Computed values

DFT-HSE06 run on YScInAlO6 (R3) finished: calculated band gap = 5.34 eV
DFT-HSE06 run on RbCuTiP2 (P-4m2) finished: calculated band gap = 1.35 eV
DFT-r2SCAN run on Al5Cu3Rh2 (#8) finished: density of states within about 0.2 eV of the Fermi level = 0.324 states/eV per atom
DFT (LDA) run on Cd4CsAs3 (#166), neutral cadmium vacancy (V_Cd) (4-fold site), 32-atom supercell, referenced to the pure elements (remark: doubtful: it includes the strain energy of another functional's geometry) finished: formation energy = 1.17 eV
DFT (LDA) run on In3BAs4 (Pm) finished: calculated gap between filled and empty levels = 0.000 eV
DFT-r2SCAN run on AlIn2N3 (#156), neutral indium vacancy (V_In) (site 1 of 2), 24-atom supercell, referenced to the pure elements finished: formation energy = 6.34 eV
SCAN run on rock-salt MgSe (#225) finished: hole mass (harmonic mean over directions) = 0.402 m_e
HSE06@PBE run on GeSi2O6 (#5) finished: calculated widest gap near the Fermi level = 6.492 eV, calculated gap between filled and empty levels = 6.492 eV
DFT-r2SCAN run on CoNiCuAl3 (Amm2), (010) surface, 4.1 Å film finished: surface energy = 1.72 J/m²
DFT-PBE run on MgCaSi (#187), (11-20)-oriented surface, 11.4-Å-thick slab finished: work function = 3.79 eV
DFT-PBE run on Sn2PdAu (#164), (11-20)-oriented surface, 4.2-Å-thick slab finished: surface energy = 0.62 J/m²
DFT-PBE run on CuAl (#166), (10-10)-oriented surface, 5.6-Å-thick slab finished: mean distance to the nearest neighbour = 2.522 Å, distance between the film's outermost nuclei = 4.789 Å, shortest distance between two atoms = 2.473 Å